Computed values

Calculations on Ge3Sn (P6_3mc, #186) (-1.5% uniaxial strain along [0001]) with PET-OMat-S (machine-learned potential) yield an energy relative to the unstrained cell of 1.865 meV/atom and a uniaxial stress, positive in tension of -1.475 GPa.